Calculated properties

According to r2SCAN+rVV10, Ba₂SnTe₃ in C2/c has a density ρ of 5.35 g cm⁻³, a formation energy with respect to competing phases of 51 meV/atom and a crystal binding energy relative to isolated atoms of 4.02 eV per atom.
At the DFT (r2SCAN) level, magnesium orthogermanate (Mg₂GeO₄) in C2/m shows a density ρ of 3.96 g cm⁻³, a formation energy with respect to competing phases of 181 meV/atom and a crystal binding energy relative to isolated atoms of 5.05 eV per atom. As measured, Mg2GeO4 (olivine, Pnma) has a density of 4.018 g/cm³ (298 K).